Computed values

formula  functional  inverse range of the screening [Å⁻¹]
anti-Ruddlesden–Popper Ca₄Bi₂O  a fit to the RPA's screening (on r2SCAN's bands)  1.18